Calculated properties

## a-InZnO (In:Zn = 2:1), Zn atom (bonded to 4 O; 3.98 Å from the defect) at an O vacancy holding two H (charge +2; as one H on metal and a hydroxyl; the missing O was bonded to 4 In; nearest metals In at 1.9 Å, In at 2.0 Å, In at 2.4 Å, In at 2.6 Å and In at 3.3 Å)
r²SCAN results
remark: such values missed their lab check; a learned potential made the glass; includes a lasting rearrangement of the glass
zinc-67 quadrupolar coupling C_Q: 44.0 MHz
quadrupolar asymmetry: 0.63

## amorphous mixed oxide of indium, gallium and zinc in the atomic proportions 10:1:1, In atom (bonded to 6 O at 2.01 to 2.56 Å), defect-free quenched configuration #7
LAK on r2SCAN geometries results
remark: such values missed their lab check, which had only other elements; a learned potential made the glass
¹¹⁵In NMR quadrupolar coupling parameter C_Q: -335 MHz

## oxidation of the Si-Si bond in the silicon cluster model SiH2(OH)-SiH3 by aqueous H2O2/HF, 3 extra explicit water molecules, etchant 1 M with components pre-complexed, non-lowest alternative, multi-step oxidation
ωB97M-V/C-PCM//B3LYP-D4 results
remark: this method missed its lab check
ΔG‡ at 25 °C (maximum rise in G from the reactants or any prior minimum): 112.6 kJ/mol

## Si3N4 (space group P31c), α-Si3N4-type structure, in tension along [0001], other stresses relaxed
r²SCAN results
[1-100] lateral strain at a longitudinal tensile strain of 15%: -3.2 %
[1-100] lateral strain at a longitudinal tensile strain of 17.5%: -3.7 %
[1-100] lateral strain at a longitudinal tensile strain of 20%: -4.2 %
[1-100] lateral strain at a longitudinal tensile strain of 22.5%: -4.8 %
[1-100] lateral strain at a longitudinal tensile strain of 25%: -5.3 %
[1-100] lateral strain at a longitudinal tensile strain of 27.5%: -5.9 %

## a-SiO2 with 4.1 F atoms/nm², etch step (*O)SiF3 + CHF3(g) → *OCHF2 + SiF4(g) (CHF3 breaking the last Si-O back bond; once the site has reacted with 2 HF), Si site, reactant r(Si-F) = 1.56, 1.57, 1.57 Å and r(Si-O) = 1.60 Å, rupture of the 1.60 Å bond, A_cell = 1.45 nm²
HSE06-D3(BJ)//r2SCAN+rVV10 results
remark: not checked against measurements; one patch of a glass that a learned potential made; one site of one small amorphous model; the surface is metastable, as it has a lower form
adsorption energy E_ads before reaction (negative = exothermic): -0.25 eV
ΔE (separated reactants → separated products): 0.15 eV
reaction energy ΔE at the most favourable site found (isolated reactants to isolated products): 0.03 eV
energy of the adsorbed products relative to the separated reactants: -0.12 eV

## HfSiO4 (space group I41/amd), La on Hf's site next to N on O's site, in its lowest form at each charge
DD-r2SCAN results
remark: the pair may not be bound; not checked against measurements
relaxation volume for q = -1, EF at the VBM: 20.1 Å3
charge-state -1 relaxation volume, Fermi level pinned to the conduction band edge: 16.2 Å3

## β-Ga2O3 (space group C2/m), Al on Ga's site next to Mg on Ga's site, charge 0, spin 1/2, on the Ga site with 6 O at a mean 2.00 Å and the Ga site with 6 O at a mean 2.00 Å, about C1 symmetry, nucleus: O with 3 Ga at 1.84 to 1.96 Å, 3.05 Å from the atom with the most spin
PBEsol on HSE06 geometries results
isotropic hyperfine parameter a for ¹⁷O: -3.69 MHz
A_dip(¹⁷O) (A∥ = A_iso + 2A_dip): -7.07 MHz
¹⁷O NQCC: 4.24 MHz
Voronoi spin population of the atom: 0.044 electrons

## bare TiN(100) modified by O replacing N (2.8 per square nanometre), recoil ejection of Ti from the surface, Ti pushed directly away from the surface along its normal, 3 Ti-N and 2 Ti-O bonds holding it, 0.22 Å beneath the uppermost atom, 0.71 nm² cell at 0 K
r²SCAN results
mean Ti–N anchoring bond length, pre-kick: 2.02 Å
mean Ti–O anchoring bond length, pre-kick: 2.19 Å
pre-kick Bader charge of the kicked Ti: 1.74 e
pre-recoil average Bader net charge of the nitrogen atoms bonded to it: -1.76 e
pre-recoil average Bader net charge of the oxygen atoms bonded to it: -1.42 e

## P63mc AlN containing 3.0×10²¹ cm⁻³ of Te_N substitutional defects (6.25% of N sites), periodically repeated neutral dopants, lattice constants fixed at the undoped r2SCAN values, no SOC
HSE06 on r2SCAN geometries results
remark: not checked against measurements; the structure may be peculiar to so small a cell
theoretical mean energy of the second-lowest majority-spin Te p level in the gap (above the valence band edge): 1.00 eV
theoretical bottom of the second-lowest majority-spin Te p level in the gap (above the valence band edge): 0.990 eV
theoretical top of the second-lowest majority-spin Te p level in the gap (above the valence band edge): 1.01 eV
filling of the second-lowest majority-spin Te p level in the gap: 100 %
share on Te of the second-lowest majority-spin Te p level in the gap: 49 %

## a-InZnO (In:Zn = 1:5), O atom (of a hydroxyl; neighbours Zn at 1.92 Å (which has 4 O), Zn at 1.93 Å (3 O); H at 0.994 Å; 0.99 Å from the defect) at interstitial H (charge -1; as a hydroxyl; nearest metals Zn at 2.5 Å, Zn at 2.5 Å, Zn at 2.5 Å, Zn at 2.6 Å and Zn at 3.1 Å)
LAK ΔSCF on r2SCAN geometries results
remark: a learned potential made the glass; it may ionize in a larger cell; metals trap two of the electrons, and in HSE06 such forms are almost never as stable as charge +1; without the cell's charged background, about 0.2 eV higher per unit of positive charge
O 1s BE shift vs. mean O BE of the defect-free film: 0.39 eV

## pristine Cu(111), reacted SnH4 (split into H2Sn (on Cu) and 2 × H (on Cu)), coverage = 1.14/nm2
r2SCAN on r2SCAN+rVV10 geometries results
remark: other products may be lower
surface work function in the presence of the adsorbate: 4.74 eV

## gallium(III) nitride (GaN), Li_{Ga}-Sn_{Ga}, charge 0, spin 1/2, about C1 symmetry, nucleus: Sn with 4 N at 2.00 to 2.08 Å, part of the defect, 4.67 Å from the atom with the most spin
PBEsol on HSE06 geometries results
Voronoi spin population of the atom: 0.000 electrons

## gaseous AlMe3(NH3), name: amminetrimethylaluminium
binary-encounter-Bethe (BEB) theory on G0W0 levels//ωB97X-D3(BJ) results
remark: not checked against measurements
total EI cross section (10 eV): 0.241 Å²
total EI cross section (12 eV): 1.01 Å²
total EI cross section (15 eV): 3.17 Å²
total EI cross section (20 eV): 7.14 Å²
total EI cross section (30 eV): 12.6 Å²
total EI cross section (50 eV): 16.6 Å²

## bare hexagonal La2O3(0001), Cl atom (bonded to Mo, and to La of the surface) of intact adsorbed MoO2Cl2, coverage 0.83 per nm²
r2SCAN on r2SCAN+rVV10 geometries results
remark: a little less sure, as it converged slowly
final-state partial charge on Cl from Bader analysis, including the charge of the core hole: 0.05 e
adsorbate's uptake of Bader electrons in response to core ionisation (overstates the charge transfer): 0.17

## V_S near the a-HfO2/1L-MoS2 interface, 1.5 Å into the monolayer MoS2 from interface 2, total charge 0, reaction: the S vacancy + H2 → 2 H on its cations
RPBE results
remark: one path at one site in one model; not checked against measurements
ΔE‡ (forward): 0.56 eV
reverse reaction barrier: 0.82 eV
reaction energy, ΔE: -0.26 eV

## a-GaZnO (Ga:Zn = 5:1), O atom (bonded to 2 Ga and 2 Zn; to 2 Ga and 1 Zn without the defect; 2.83 Å from the defect) at an O vacancy holding one H (charge -1; as H on metal; the missing O was bonded to 3 Ga; nearest metals Ga at 1.8 Å, Ga at 1.8 Å, Ga at 2.5 Å, Ga at 3.4 Å and Ga at 3.7 Å)
HSE06 on r2SCAN geometries results
remark: such values missed their lab check; a learned potential made the glass; metals trap two of the electrons; the sign means little, as η is near 1
¹⁷O NMR quadrupolar coupling parameter C_Q: -3.26 MHz

## a-GaZnO (Ga:Zn = 1:5), Zn atom (with a share of the trapped electrons; neighbours O at 1.89 and 2.11 Å; nearest metal Zn at 2.40 Å; 4.18 Å from the defect) at interstitial H (charge -1; as a hydroxyl; nearest metals Zn at 2.3 Å, Zn at 2.3 Å, Ga at 2.4 Å, Zn at 2.4 Å and Zn at 2.6 Å)
HSE06 ΔSCF on r2SCAN geometries results
remark: not checked against measurements; a learned potential made the glass; it may ionize in a larger cell; metals trap two of the electrons, and in HSE06 such forms are almost never as stable as charge +1; without the cell's charged background, about 0.2 eV higher per unit of positive charge
Zn 2p BE shift vs. mean Zn BE of the defect-free film: -0.46 eV

## amorphous LaAlO3, reaction Al-O + H2 → Al-H + H-O of one molecule with one Al-O bond, at one 1.76 Å bond picked for a low transition state, with the attacked Al bonded to 4 O, and the leaving O to 1 Al and 3 La at angles of 84°, 123° and 131° to the bond
PBE0-D3(BJ) on r2SCAN+rVV10 geometries results
remark: barely checked against measurements; a learned potential made the glass; other bonds change too; probably about 0.2 eV too low, to judge by coupled cluster on molecules; the search is unsure in glasses with a metal; the attacked bond doesn't fully break; a higher saddle may lie on the way
E(TS) − E(free molecule) − E(empty glass): 0.92 eV

## amorphous mixed oxide of indium, gallium and zinc in the atomic proportions 1:1:2, Zn atom (neighbours O at 1.88, 2.06 and 2.07 Å; H at 1.61 Å; nearest metal Zn at 2.76 Å; 1.61 Å from the defect) at an O vacancy holding two H (charge 0; as two H on metals; the missing O was bonded to 1 In, 1 Ga and 2 Zn; nearest metals In at 2.1 Å, Zn at 2.1 Å, Zn at 2.1 Å, Ga at 2.5 Å and Zn at 3.4 Å)
r²SCAN results
remark: such values missed their lab check; a learned potential made the glass
zinc-67 quadrupolar coupling C_Q: 24.3 MHz
quadrupolar asymmetry: 0.87

## palladium monosilicide (PdSi) (space group Pnma, no. 62), freestanding nanowire (growth direction [100], diameter 0.73 nm), wire stoichiometry Pd8Si8, 16 atoms in the 1D unit cell, temperature 300 K, axial current flow
PBEsol on rescaled r2SCAN geometries results
remark: not checked against measurements; partly reconstructed from the ideal cut
ballistic quantum conductance at ΔEF = -0.2 eV: 3.18 G₀
ballistic quantum conductance at ΔEF = -0.1 eV: 3.10 G₀
ballistic quantum conductance at ΔEF = +0.1 eV: 3.47 G₀
ballistic quantum conductance at ΔEF = +0.2 eV: 2.11 G₀

## bare ZrN(100), ordered monolayer of the phosphonic acid C18H39O3P (R-PO(OH)2 → RPO3H* + ½ H2, R = octadecyl), 3.82 molecules per nm², 2 per cell
optB88-vdW on rev-vdW-DF2 geometries results
remark: not checked against measurements; noisy by about 0.05 eV
surface work function prior to functionalisation: 2.70 eV

## a-InGaO (In:Ga = 1:1), In atom (with a share of the trapped electrons; neighbours O at 2.15, 2.18, 2.20 and 2.47 Å; nearest metal Ga at 2.70 Å; 2.86 Å from the defect) at interstitial H (charge -1; as a hydroxyl; nearest metals Ga at 2.3 Å, Ga at 2.5 Å, In at 2.6 Å, Ga at 2.6 Å and In at 2.9 Å)
LAK on r2SCAN geometries results
remark: such values missed their lab check, which had only other elements; a learned potential made the glass; metals trap two of the electrons, and in HSE06 such forms are almost never as stable as charge +1; includes a lasting rearrangement of the glass; the sign means little, as η is near 1
¹¹⁵In NMR quadrupolar coupling parameter C_Q: 239 MHz
quadrupolar asymmetry: 0.98

## the reaction Pt(MeCp)(CH3)3(g) + 10 H2(g) → Pt(s) + 9 CH4(g)
rev-vdW-DF2 results
remark: this method missed its lab check, putting depositions too far uphill
electronic reaction energy ΔEr: -9.78 eV
Gibbs free energy of reaction at 200 °C and 1 bar partial pressure of each gas: -7.46 eV
Gibbs free energy of reaction at 300 °C and 1 bar partial pressure of each gas: -7.27 eV
Gibbs free energy of reaction at 400 °C and 1 bar partial pressure of each gas: -7.05 eV

## reaction of HOCl with Si(OH)3(GeH3) in water to give HCl and Si(OH)3(OGeH3), un-ionized molecules at 1 M in pure water, without explicit solvation
ωB97M-V/C-PCM//B3LYP-D4 results
remark: checked against only a few measurements
Gibbs free energy change for the reaction at 25 °C: -385.1 kJ/mol

## a-InGaO (In:Ga = 1:5), Ga atom (bonded to 4 O; 2.25 Å from the defect) at interstitial H (charge +1; as a hydroxyl; nearest metals Ga at 2.3 Å, Ga at 2.5 Å, Ga at 2.5 Å, Ga at 2.7 Å and Ga at 3.2 Å)
LAK on r2SCAN geometries results
remark: such values missed their lab check; a learned potential made the glass
gallium-71 quadrupolar coupling C_Q: -23.1 MHz

## second transition state in the aqueous cleavage of the B-O bond of B(OH)2-OSi(OH)3 (a cluster model of borosilicate glass) by OH⁻, 1 further explicit water, etchant at 1 mol/L, associative path; at this point: B-O breaks
ωB97M-V/SMD//B3LYP-D4 results
B-O Wiberg bond order (bond to the leaving group): 0.23
intrinsic atomic orbital (IAO) charge on the B center: 0.92 e
partial charge on the leaving oxygen from intrinsic atomic orbital analysis: -1.06 e

## intermediate in the gas-phase ligand metathesis MoBr4 + Al(CH3)3 → Mo(CH3)Br3 + Al(CH3)2Br, triplet spin state, new bonds formed and old bonds not yet broken
r2SCAN-D4//ωB97X-D3(BJ) (ωB97X-V for some structures) results
remark: not checked against measurements
relative enthalpy at 298 K (vs. separated reactants): -70.2 kJ/mol

## the reaction Mo((CH3)3CN)2(N(CH3)2)2* → Mo((CH3)3CN)(N(CH3)2)2* + (CH3)3CN* on Mo(321) precovered with 3.0 N(CH3)2 per nm², 1.67 nm² cell
r2SCAN+rVV10//rev-vdW-DF2 results
remark: the same calculation in rev-vdW-DF2 missed its lab check on clean surfaces' barriers; the program warned about an electronic state; an adsorbed state may be short-lived; the saddle has no imaginary mode on a rigid slab
reaction barrier measured from the adsorbed reactant: 0.65 eV

## reactant complex of the gas-phase ligand exchange MoCp2Cl2 + Al(CH3)3 → Mo(CH3)Cp2Cl + Al(CH3)2Cl, multiplicity: singlet
PBE0-D3(BJ)//ωB97X-D3(BJ) results
remark: not checked against measurements; spin-contaminated
relative enthalpy at 298 K (vs. separated reactants): -87.1 kJ/mol

## Zr (space group P63/mmc), F migration by the interstitial mechanism
r2SCAN+rVV10 on rescaled r2SCAN geometries results
remark: not checked against measurements
migration barrier for 3D diffusion without ZPE correction: 1.38 eV
migration energy Em for three-dimensional diffusion including r2SCAN ZPE: 1.38 eV

## sapphire (aluminium oxide), Ge_{Al}-Si_{Al}, charge -2, C3 symmetry, atom: the defect's Si, with 3 O and 1 Ge as neighbours
r²SCAN results
on-site force constant along the stiffest axis (all other atoms fixed): 48.2 eV/Å²
middle eigenvalue of the on-site force-constant matrix with all other atoms held fixed: 48.1 eV/Å²
self-force constant along the softest principal axis with the rest of the lattice frozen: 32.0 eV/Å²

## pristine monoclinic HfO2(-111), O atom (bonded to C; 5.4 Å above the adsorbate-free surface's top heavy atom) of intact adsorbed W(CO)6, coverage = 0.76/nm2
HSE06 ΔSCF on r2SCAN+rVV10 geometries results
remark: its lab check passed, but had no case like this
O 1s binding energy (referenced to the vacuum level of the adsorbate-free surface, calibrated to one measured line): 538.03 eV
EB(O 1s) − EB(substrate O 1s): 2.54 eV